First-principles data

compound & space group & theory & computed electronic band gap [eV] \\
\hline
Hg3S2Se & Immm & HSE06 & 0.00 \\